DFT results

| crystal | case | method | result |
|---|---|---|---|
| layered hexagonal (held flat) AlN with Mg on 37.5% of the cation sites and Mo on 12.5% of the cation sites | stress-free, one quasi-random Al24Mg18Mo6N48 cell | r2SCAN+rVV10 | mean atomic charge of Al from Bader analysis 2.51 e; mean atomic charge of Mg from Bader analysis 1.70 e; mean atomic charge of Mo from Bader analysis 2.20 e; mean atomic charge of N from Bader analysis -2.17 e |
| AlN:Zn,Hf (16.7 and 16.7 cat%, respectively), layered hexagonal structure with the layers fixed flat | epitaxially strained to the (0001) plane of the wurtzite phase at -1% biaxial strain, single Al32Zn8Hf8N48 SQS | r2SCAN+rVV10 | mean atomic charge of Al from Bader analysis 2.52 e; mean atomic charge of Zn from Bader analysis 1.10 e; mean atomic charge of Hf from Bader analysis 2.32 e; mean atomic charge of N from Bader analysis -2.25 e |
| layered hexagonal (held flat) AlN with Ca on 8.33% of the cation sites and Hf on 8.33% of the cation sites | clamped to the wurtzite phase's (0001) plane at -2% biaxial strain, one quasi-random Al40Ca4Hf4N48 cell | r2SCAN+rVV10 | mean atomic charge of Al from Bader analysis 2.51 e; mean atomic charge of Ca from Bader analysis 1.35 e; mean atomic charge of Hf from Bader analysis 2.34 e; mean atomic charge of N from Bader analysis -2.40 e |